{"compound": "Ga1 Sb1", "system": "Ga-site Ta (TaGa), charge q = 0, 2S = 2", "method": "r2SCAN + T-matrix and Boltzmann transport", "remark": "this method missed its lab check; leaves out scattering by the defect's spin or reorientation", "phonon thermal conductivity at room temperature and a defect density of 1 × 10¹⁷ cm⁻³ [W m⁻¹ K⁻¹]": 36.2, "phononic thermal conductivity at room temperature with 1 × 10¹⁸ defects per cubic centimeter [W m⁻¹ K⁻¹]": 35.6, "phonon thermal conductivity at room temperature and a defect density of 1 × 10¹⁹ cm⁻³ [W m⁻¹ K⁻¹]": 31.3, "κ_latt(300 K) at a defect concentration of 1×10²⁰ cm⁻³ [W m⁻¹ K⁻¹]": 18.8, "phonon heat conductivity for 1 × 10²¹ defects per cubic centimeter at room temperature [W m⁻¹ K⁻¹]": 7.39}
{"compound": "HCHO* → CH2* + O* on EtCp-precovered Ir(111) (1.9 EtCp/nm²)", "system": "supercell area of 1.61 nm²", "method": "r2SCAN+rVV10//rev-vdW-DF2", "remark": "the same calculation in rev-vdW-DF2 missed its lab check on clean surfaces' barriers", "activation energy from the adsorbed reactant [eV]": 1.01}
{"compound": "neutral Y–O bond hydrolysis in Y(OH)2(H2O)–OY(OH)2(H2O) (Y2O3 cluster model) in water", "system": "microsolvated by 3 additional waters, hydrolysis in pure water", "method": "ωB97M-V/C-PCM//B3LYP-D4", "remark": "this method missed its lab check; the change with temperature is unreliable; the metal has fewer neighbors than in many solids, so may react far more easily than its film; the metal may hold too few waters; ωB97M-V's barriers on metals are below measured ones; forms with a further bridge, which can be much lower, were left out", "log10 of the Eyring rate constant per bond (s⁻¹) in pure water at 80 °C": 5.2, "log10 of the Eyring rate constant per bond (s⁻¹) in pure water at 160 °C": 6.3}
{"compound": "hydroxylated m-HfO2(-111) surface (OH coverage: 2.3 nm⁻² terminal, 2.3 nm⁻² bridging)", "system": "band of the O-H stretch of hydrogen-bonded OH bonded to two Hf (one mode per cell) at the reacting site after the step OH* + MeSO3H → O3SMe* + H2O, 1.3 nm² surface cell", "method": "r2SCAN+rVV10", "remark": "such values missed their lab check in r2SCAN+rVV10; the product may have lower forms", "harmonic frequency [1/cm]": 3719, "harmonic wavenumber after deuteration (H → D) [1/cm]": 2707}
{"compound": "germanium dangling bond with two Si back-bonds and one Ge back-bond near the SiO2/Si0.75Ge0.25(001) interface, Si0.75Ge0.25 relaxed", "system": "1.4 Å into the Si0.75Ge0.25 from interface 1, total charge 0, reaction: Ge• + HF → Ge-F + H", "method": "DFT-r2SCAN", "remark": "one path at one site in one model; not checked against measurements", "ΔE of reaction, isolated reactants to isolated products [eV]": 1.35}
{"compound": "cubic F1 Li1", "space_group": "#225", "system": "under [110] uniaxial tensile stress", "method": "DFT-r2SCAN", "remark": "past the first instability in r2SCAN", "volume change at 15% tensile strain [%]": 10.0, "volume change at 17.5% tensile strain [%]": 12.0, "volume change at 20% tensile strain [%]": 14.1, "volume change at 22.5% tensile strain [%]": 16.1, "volume change at 25% tensile strain [%]": 18.2, "volume change at 27.5% tensile strain [%]": 20.7}
{"compound": "antipolar orthorhombic Pbca Hf0.5Zr0.5O2 with 3.12% uncompensated O vacancies on the O sites", "system": "lattice-matched to the polar phase's (111) plane under +2% biaxial strain, own minimum-energy orientation, cation disorder from a single Hf16Zr16O62 SQS", "method": "DFT-PBEsol", "remark": "not checked against measurements", "energy relative to the polar orthorhombic Pca2_1 film [meV per formula unit]": -8.6}
{"compound": "wurtzite ZnO with aluminum substituted on 4.17% of cation sites and a compensating cation-vacancy concentration of 2.08% of cation sites", "system": "zero external stress, single Zn45Al2O48 SQS cell, concerted ferroelectric switching via layered hexagonal geometry", "method": "DFT-r2SCAN", "P_s = ΔP/2 along the c axis [μC/cm2]": 84.9}
{"compound": "gaseous GeH3(SiMe3)", "system": "name: (trimethylsilyl)germane", "method": "binary-encounter-Bethe (BEB) theory on Hartree-Fock orbitals with an ωB97M-V threshold", "remark": "this method missed its lab check", "maximum total electron-impact ionization cross section [Å²]": 16.6}
{"compound": "GeO2 in non-crystalline form", "system": "reaction Ge-O + NH3 → Ge-NH2 + H-O of one molecule with one Ge-O bond, one site chosen for a low-lying TS, d(Ge–O) = 1.75 Å, ∠Ge–O–Ge = 160°, 4 O on the attacked Ge, 2 Ge on the leaving O", "method": "transition-state theory on r2SCAN+rVV10", "remark": "not checked against measurements; a learned potential made the glass; rough, as the saddle's unstable mode wasn't resolved; the product is barely a minimum; no tunnelling or back reaction", "log10 prefactor (s⁻¹, incl. ZPE term, 25 °C)": 14.3, "common logarithm of the rate constant in s⁻¹ at T = 400 °C, given a molecule neighboring the bond": 5.9, "base-10 logarithm of the per-bond reaction rate in s⁻¹ under equilibrium with the gas phase (p = 1 bar, T = 400 °C)": 5.6, "log10 prefactor (s⁻¹, incl. ZPE term, 400 °C)": 13.1, "common logarithm of the rate constant in s⁻¹ at T = 900 °C, given a molecule neighboring the bond": 8.6, "base-10 logarithm of the per-bond reaction rate in s⁻¹ under equilibrium with the gas phase (p = 1 bar, T = 900 °C)": 5.2}
{"compound": "Ni_i in CDO (SiCOH), CH3/Si = 2/3", "system": "q = +1, mean over supercells", "method": "DFT-r2SCAN", "remark": "not checked against measurements; the glass is a bond-switching model", "E_m for migration 10 Å away from the lowest-energy site [eV]": 0.89}
{"compound": "amorphous InGaZnO4 quenched at 3 K/ps", "system": "O atom (bonded to 1 In, 1 Ga and 2 Zn; 3.52 Å from the defect) at interstitial H (charge -1; as a hydroxyl; nearest metals Ga at 2.4 Å, Zn at 2.4 Å, In at 2.5 Å, In at 2.8 Å and Ga at 3.3 Å)", "method": "HSE06 on r2SCAN geometries", "remark": "such values missed their lab check; a learned potential made the glass; it may ionize in a larger cell; metals trap two of the electrons, and in HSE06 such forms are almost never as stable as charge +1; includes a lasting rearrangement of the glass", "¹⁷O NMR quadrupolar coupling parameter C_Q [MHz]": -3.10}
{"compound": "non-crystalline In-Zn oxide of metal composition In:Zn = 5:1", "system": "O atom (neighbours In at 2.09 Å (which has 5 O), In at 2.10 Å (6 O), In at 2.13 Å (5 O)), defect-free quenched configuration #6, spectral broadening 1 eV, measured ZnO peak used as the energy calibration standard", "method": "r2SCAN with a full core hole", "remark": "not checked against measurements; a learned potential made the glass", "peak absorption cross section at the oxygen K edge (1st peak out of 3) [Mb]": 1.05, "σ_peak (O K-edge, 2nd of 3 peaks) [Mb]": 0.66, "oxygen K-edge X-ray absorption cross section at peak 3 of 3 [Mb]": 0.69}
{"compound": "amorphous gallium zinc oxide (Ga:Zn = 1:1 in atomic ratio) with interstitial fluorine", "system": "mean over sites, Fermi level at the conduction band minimum, against ½F2", "method": "DD-PBE0", "remark": "a learned potential made the glass; not checked against measurements", "energy required to form the defect in charge state -1 [eV]": -4.27}
{"compound": "Al-terminated NiAl(100) with one Ni atom 4.3 Å below the surface replaced by B", "method": "BEEF-vdW on rescaled rev-vdW-DF2 geometries", "remark": "the same calculation in rev-vdW-DF2 missed its lab check on pure metals; the clean slab may be magnetic", "energy to replace one nickel atom with boron, referred to gaseous BH3 less 3/2 H2 and to ferromagnetic solid nickel [eV]": 1.97}
{"compound": "RP-phase Sr4Ti3O10 co-doped with 1 K at the Sr site and 1 Ta at the Ti site per 2 f.u.", "system": "lowest in energy of the arrangements tried, cell shape and volume relaxed, space group C2", "method": "HSE06 on r2SCAN+rVV10 geometries", "remark": "not checked against measurements", "computed band gap [eV]": 3.37}
{"compound": "zircon-type HfSiO4", "system": "Si-site Fe (FeSi)", "method": "DFT-HSE06", "minimum Fe–O interatomic distance in charge state -1 [Å]": 1.81, "Fe off-site displacement, q = -1 [Å]": 0.00, "minimum Fe–O interatomic distance in charge state -2 [Å]": 1.88, "Fe off-site displacement, q = -2 [Å]": 0.00}
{"compound": "trigonal Hf1 S2", "space_group": "#164", "system": "1T, tension along [2-1-10], other stresses relaxed", "method": "r2SCAN+rVV10", "minimum phonon frequency over q-points commensurate with a small supercell at a tensile strain of 10% (excluding acoustic modes at Γ, imaginary given as negative) [THz]": 1.34, "minimum phonon frequency over q-points commensurate with a small supercell at a tensile strain of 12.5% (excluding acoustic modes at Γ, imaginary given as negative) [THz]": 1.20}
{"compound": "Si-doped cubic BN (F-43m) with 6.25% of the B sites substituted (5.3×10²¹ cm⁻³)", "system": "host at its undoped r2SCAN lattice constants, with an ordered array of neutral impurities", "method": "DFT-r2SCAN", "remark": "the same calculation in HSE06 missed its lab check", "Δm*_opt/m*_opt due to SOC (rigid-band undoped host, same electron count) [%]": 0.0}
{"compound": "α-quartz SiO2", "space_group": "#154", "system": "Li in an interstitial position complexed with O-site N (Li_{i}–N_{O}), energetically preferred configuration in each charge state", "method": "DFT-HSE06", "remark": "the supercell may bias an open shell's anisotropy; not checked against measurements", "formation enthalpy change ΔH_f of the defect (q = +1, E_F = E_VBM) at -1.5% hydrostatic volumetric strain [meV]": 24, "formation enthalpy change ΔH_f of the defect (q = +1, E_F = E_VBM) at +1.5% hydrostatic volumetric strain [meV]": -18, "strain-induced shift in formation energy under -2% in-plane biaxial strain on (001), q = +1, E_F = E_VBM [meV]": 68, "strain-induced shift in formation energy under +2% in-plane biaxial strain on (001), q = +1, E_F = E_VBM [meV]": -35, "change in defect formation energy at -1% strain under uniaxial stress along [100] for charge state +1, most favorable orientation, Fermi level at the VBM [meV]": 8, "change in defect formation energy at +1% strain under uniaxial stress along [100] for charge state +1, most favorable orientation, Fermi level at the VBM [meV]": -12}
{"compound": "distorted form of the adsorbate-free c-TaN(100) surface", "system": "Al atom (bonded to 2 C and Cl, and to N of the surface) of intact adsorbed AlMe2Cl, surface coverage 0.65 nm⁻²", "method": "r2SCAN ΔSCF on r2SCAN+rVV10 geometries", "remark": "not checked against measurements; the thin slab distorts; the surface is metastable, as it has a lower form; the slab is probably too thin, so it may be 0.4 eV off", "Al 2p3/2 CLS (reference: Al bonded to 2 C and Cl in AlMe2Cl gas, WF of the adsorbate-free surface added) [eV]": -2.94, "initial-state part of the Al 2p3/2 shift (relative to Al bonded to 2 C and Cl in gaseous AlMe2Cl, after adding the adsorbate-free surface's work function) [eV]": -0.59, "final-state (screening) part of the Al 2p3/2 shift (relative to Al bonded to 2 C and Cl in gaseous AlMe2Cl, after adding the adsorbate-free surface's work function) [eV]": -2.35}
{"compound": "β-Si3N4(0001) surface terminated with 6.0 NH2 and 6.0 NH per nm²", "system": "band of the rock of NH2 bonded to Si (the 2nd highest in wavenumber of 3 such; one mode per cell) at the reacting site after the step N-H* + Hf(NEtMe)4 → N-Hf(NEtMe)3* + HNEtMe, 1.5 nm² surface cell", "method": "r2SCAN+rVV10", "remark": "such values missed their lab check in r2SCAN+rVV10; the product may have lower forms", "harmonic wavenumber after deuteration (H → D) [1/cm]": 734}
{"compound": "aqueous cleavage of the Ge-H bond of Ge(GeH3)3-H (a cluster model of germanium) by HF with H3O⁺", "system": "direct mechanism with no adduct intermediate, 3 additional explicit waters, preformed etchant complex at 1 mol/L", "method": "PBE0-D3(BJ)/SMD//B3LYP-D4", "remark": "this method missed its lab check; the change with temperature is unreliable; ωB97M-V's barriers for Ge and SiGe are far above those from measured etch rates", "base-10 logarithm of the per-bond Eyring rate in s⁻¹ at 80 °C and a pre-associated etchant concentration of 1 mol L⁻¹": -8.0}
{"compound": "homogeneous gas reaction in which InHCl2 and SiH4 swap ligands to yield InH2Cl and SiH3Cl", "method": "PBE0-D3(BJ)//ωB97X-D3(BJ)", "remark": "not checked against measurements", "enthalpy of reaction at 298 K [kJ/mol]": 20.4}
{"compound": "isolated Fe adatom at the B-type step (triangular microfacet) on Ru(0001)", "method": "DFT-PBEsol", "remark": "the same calculation in r2SCAN+rVV10 missed its lab check on metal adatoms", "step-foot adsorption energy, E_ads = E(slab+atom) − E(slab) − E(atom) [eV]": -5.417}
{"compound": "am-In2O3", "system": "O atom (bonded to 4 In at 2.08 to 2.28 Å) (the higher in coupling of 2 such), quenched structure 7, no defects", "method": "LAK on r2SCAN geometries", "remark": "such values missed their lab check; a learned potential made the glass", "¹⁷O NMR quadrupolar coupling parameter C_Q [MHz]": -1.88}
{"compound": "cubic N1 Ti1", "space_group": "#225", "system": "solute La atoms, element-rich limits at μ_i = μ_i(pure element) or where a vacancy formation energy reaches zero, other compounds neglected", "method": "DFT-r2SCAN", "remark": "this method missed its lab check", "equilibrium activation energy Q for diffusion via Ti vacancies in the Ti-rich limit, measured from its lowest-energy site [eV]": 5.43, "Q (V_Ti mechanism, equilibrium, N-rich, from the most stable site) [eV]": 3.22}
{"compound": "AlAs:Si (F-43m, [Si] = 1.4×10²¹ cm⁻³, 6.25% of the Al sublattice)", "system": "regularly spaced neutral dopants, constrained to the pristine r2SCAN cell, no SO coupling", "method": "HSE06 on r2SCAN geometries", "remark": "not checked against measurements", "Fermi level referenced to the CBM in the charged, jellium-compensated undoped cell with as many conduction electrons [eV]": 0.514}
{"compound": "otherwise clean AlN(10-10)", "system": "reaction In(CH3)2* → InCH3* + CH3* (decomposition of an adsorbed fragment; the group's CH3 moves to a surface Al atom that is three or more bonds from its site, and its In atom bonds to a surface N atom that is two bonds from its site) at two bonded surface atoms (Al-H and N-In(CH3)2), 1.23 nm² cell", "method": "HSE06-D3(BJ)//r2SCAN+rVV10", "remark": "not checked against measurements", "ΔE [eV]": -0.28, "reaction energy (to the product, at the best site found) [eV]": -0.44}
{"compound": "cubic ordered In0.75Al0.25As", "space_group": "#215", "system": "In-site Ag (AgIn), ordered phase of the alloy", "method": "r2SCAN+rVV10", "remark": "this charge state isn't settled", "minimum Ag–As interatomic distance in charge state 0 [Å]": 2.55, "Ag off-site displacement, q = 0 [Å]": 0.03}
{"compound": "V_O with added N near the a-La2O3/a-SiO2 interface", "system": "in the amorphous La2O3, 0.5 Å away from interface 1", "method": "HISS", "remark": "one site in one model; a nearby site is lower; a lower state of another sort isn't counted; a lower structure may be missing; includes a wider rearrangement of the stack; not checked against measurements", "energy released on binding a free N atom, with the defect in charge state +2 both before and after [eV]": 5.56, "E_b(N) at E_F = E_V of a-La2O3 (vs. free N atom, E_b > 0 means bound) [eV]": 6.11}
{"compound": "V_O–F complex near the interface of SiO2 with Si(001), model 2", "system": "at a depth of 0.8 Å in the Si from interface 1", "method": "DFT-r2SCAN", "remark": "one site in one model; the same calculation in HSE06 missed its lab check", "E(+1/-1) − E_V, with E_V of Si [eV]": 0.46}